Calculated properties

Formula  Case  Functional  Remark  Result
Ru at the symmetric Σ11 (113)[1-10] tilt GB in face-centered cubic Rh  solute coverage of 1.19 nm⁻²  RPBE  the same calculation in r2SCAN missed its lab check; the solute's site lies off the boundary plane  lowest segregation energy E_seg,min with respect to the most stable solute site in bulk Rh (negative if bound) -0.01 eV
surface reaction SiCl3N(C(CH3)(NCH3))(CH3)(ads) → Me-amd(ads) + SiCl3(ads) on CoSi2(111) (Si termination)  Me-amd: N,N'-dimethylacetamidinate  harmonic transition-state theory on rev-vdW-DF2  this method missed its lab check on barriers; a lower, chelated state may have been missed; only an estimate, as no saddle converged  200 °C forward rate constant, log10(k/s⁻¹) 6.2; 300 °C forward rate constant, log10(k/s⁻¹) 7.8; 400 °C forward rate constant, log10(k/s⁻¹) 8.9
dissociation of adsorbed CH3CCHC(CH3)O into adsorbed CH3CCHCCH3 and O on the Al/Sc-terminated Al3Sc(111) surface  -  harmonic transition-state theory on r²SCAN+rVV10//rev-vdW-DF2  the same calculation in rev-vdW-DF2 missed its lab check on barriers  200 °C forward rate constant, log10(k/s⁻¹) 7.4; 300 °C forward rate constant, log10(k/s⁻¹) 8.4; 400 °C forward rate constant, log10(k/s⁻¹) 9.1; log10(k_rev/s⁻¹) at 300 °C, per site at unit coverages -7.9
the reaction MoO2(NH2)Cl2* → MoO2(NH2)Cl* + Cl* on Mo/N-terminated β-Mo2N(001)  -  r²SCAN+rVV10//rev-vdW-DF2  the same calculation in rev-vdW-DF2 missed its lab check  E_a from the adsorbed reactant 0.08 eV